Task: estimate the r²SCAN result for CuGaIrPt in F-43m, No. 216.
Answer: density ρ 15.92 g/cm^3, mean NN distance 2.603 Å, a 6.011 Å and ⟨d⟩ from the Pt site to its 8 NNs 2.603 Å

Task: estimate the vdW-DF2 result for AlLi2Zn3 in R-3m, No. 166.
Answer: calculated energy band gap 0.00 eV

Q: What does HSE12s give for Bi4Ge2HgZn in I-4, No. 82?
A: The calculated energy band gap is 0.00 eV.

Q: What does r2SCAN+rVV10 give for Ag3Nb4 in P6/mmm, No. 191?
A: The DOS near E_F (about ±0.2 eV) is 0.892 states/eV per atom.

Q: What does HISS give for Al3Ir in P2/c, No. 13 (remark: doubtful: differences from other cells or methods may come from unequal k-meshes, smearings or other settings)?
A: The DOS near E_F (about ±0.2 eV) is 0.221 states/eV per atom.

Q: What does r2SCAN-L give for Zn4Cu2Ga in I4/mmm?
A: The DOS near E_F (about ±0.2 eV) is 0.265 states/eV per atom.

Task: estimate the PET-MAD-S 1.6+D3(BJ) (machine-learned potential) result for In6PSb5 in C222 (remark: without LO-TO splitting).
Answer: top zone-centre optical mode 286 cm^-1

Q: What does SevenNet-0 (machine-learned potential) give for C2V2W in R-3m, No. 166?
A: The elastic stiffness constant C44 is 65.91 GPa, the VRH Poisson's ratio is 0.353, the longitudinal wave velocity of the polycrystalline aggregate is 5.392 km s⁻¹, the shear sound speed (polycrystalline) is 2.567 km s⁻¹ and the θ_D from elastic constants is 387.9 K.

Q: What does r²SCAN give for Pd2VW in Cmmm, No. 65?
A: The λ is 0.561 and the mean free path l_e of conduction electrons at 300 K is 4.942 nm.

Task: estimate the DD-RSH-CAM result for Al2SSe2 in Imm2, No. 44.
Answer: calculated E_g (direct) 3.786 eV

Q: What does r²SCAN give for HfV3S3Se5 in Pm?
A: The net magnetic moment μ is 0.27 μ_B/atom.

Task: estimate the PET-OMAD-S (machine-learned potential) result for AlIn3O8Zn2 in R-3m, No. 166.
Answer: bulk modulus 153 GPa